Simulation summary

## CsGaSe3 (Cc), +1.5% shear strain between [100] and [010]
DFT (r2SCAN) results
hole mass (harmonic mean over directions): 1.516 m_e
energy relative to the unstrained cell: 0.198 meV/atom
shear stress: 0.124 GPa

## TlAlF6 (R-3)
DFT (LDA) results
hole mass (harmonic mean over directions): 2.719 m_e

## AuYOS (Cmme), (001) plane strained biaxially by +2%, remaining dimensions unchanged
GLLB-SC results
hole mass (harmonic mean over directions): 0.427 m_e

## lead(IV) fluoride (PbF4) (C2/c)
MGGAC results
remark: doubtful
hole mass (harmonic mean over directions): 2.877 m_e